First-principles data

- Mo$_2$Ni$_9$Ti [R3m], [0001] axis strained uniaxially by -0.5%: GGA-PBEsol mean lateral strain ε$_{lat}$ 0.130 %
- Ba$_2$MnO$_6$Zr [P4/mmm]: r2SCAN+rVV10 (remark: not the ground state) highest spin magnetic moment among all atomic sites 2.516 μB
- GaSiTa [P3$_2$12]: PET-OMat-S (machine-learned potential) V/N 15.7 A^3/atom
- ZrTi5N6 [C2/m]: GGA-PBEsol density of electronic states g(E) within roughly 0.4 eV on either side of the Fermi level 0.426 states/eV per atom